Calculated properties

When Mg2AlSbN4 (space group Pmn21) (uniaxial ε_[001] = +1.5%, ε⊥ = 0) is calculated with HSE, the mean electron mass is 0.25 electron masses.